HSE06 ΔSCF on r2SCAN+rVV10 geometries predicts that an F atom (bonded to Si, and to Zr of the surface; F-Si 1.67 Å, F-surface Zr 2.35 Å) of intact adsorbed SiF4 on bare, unpassivated (-111) surface of the monoclinic polymorph of ZrO2 (θ = 0.75 nm⁻²) (remark: its lab check passed, but had no case like this; at best metastable, as a reacted form is lower) has a core-level F 1s binding energy (from the vacuum level of the adsorbate-free surface, calibrated to one measured line) of 691.80 eV. r²SCAN predicts that an O atom (bonded to 1 In, 1 Ga and 1 Zn; to 2 In, 1 Ga and 1 Zn without the defect; 2.18 Å from the defect) at interstitial H (charge +1; as a hydroxyl; nearest metals In at 2.5 Å, In at 2.7 Å, In at 2.8 Å, Zn at 2.9 Å and Zn at 3.1 Å) in amorphous In-Ga-Zn-O (In:Ga:Zn = 2:1:3) (remark: not checked against measurements; a learned potential made the glass; without the cell's charged background, about 0.2 eV higher per unit of positive charge; with the core hole its sign may differ) has an initial-state O 1s binding-energy shift (relative to its element's mean in the defect-free film) of 0.23 eV and an initial-state O 1s binding-energy shift (relative to the same atom without the defect) of -0.01 eV. r2SCAN-D4//ωB97X-D3(BJ) gives the reactant adduct of the vapor-phase abstraction step RhH(PF3)4 + Cl → Rh(PF3)4 + HCl (spin doublet) (remark: not checked against measurements) an enthalpy at 298 K relative to the separated reactants of -131.6 kJ/mol. optB88-vdW//rev-vdW-DF2 predicts that the reaction RhCp(CO)2* → RhCp(CO)* + CO* on Rh(111) precovered with 5.7 CO per nm² (surface cell area 1.57 nm²) (remark: the same calculation in rev-vdW-DF2 missed its lab check on clean surfaces' barriers; the clean surface's value is doubtful) has an energy of the transition state less that on the clean surface, both relative to the gas of -0.32 eV.